First-principles data

Crystal & Symmetry & Functional & Bulk modulus [GPa] \\
\hline
trigonal FeTi$_{3}$S$_{6}$ & P$\bar{3}$1c & r2SCAN meta-GGA & 72 \\
CuMn4AlSe8 & F-43m & r2SCAN meta-GGA & 71 \\
Sc3Zn2In3 & P-62m & r2SCAN meta-GGA & 76 \\
triclinic C$_{24}$H$_{14}$O$_{4}$ & P$\bar{1}$ & r2SCAN+rVV10 & 14 \\
Zn2V3O8 & R-3m & r2SCAN+U & 162 \\
orthorhombic Cr$_{2}$CN & Pmm2 & r2SCAN meta-GGA & 334 \\
monoclinic PdPt$_{5}$Zn$_{6}$ & P2/m & r2SCAN meta-GGA & 191 \\
PdCu6Au & P4/mmm & r2SCAN meta-GGA & 166 \\
monoclinic SnV$_{4}$O$_{12}$ & C2 & r2SCAN meta-GGA & 45 \\
rhombohedral ordered SrTe$_{0.5}$Se$_{0.5}$ & R3m & r2SCAN+rVV10 & 40 \\
half-Heusler MgCuBi & F-43m & r2SCAN meta-GGA & 64 \\
Ca2Pd21Si6 & Fm-3m & r2SCAN meta-GGA & 157 \\
monoclinic BaPt(AsO$_{4}$)$_{2}$ & C2/m & r2SCAN meta-GGA & 65 \\
hexagonal ordered LaPdSb$_{0.5}$As$_{0.5}$ & P$\bar{6}$m2 & r2SCAN meta-GGA & 90 \\
tetragonal BaMgGaGe$_{2}$ & I$\bar{4}$m2 & r2SCAN meta-GGA & 48 \\
tetragonal Pd$_{7}$SbP$_{2}$ & I4/mmm & r2SCAN meta-GGA & 165 \\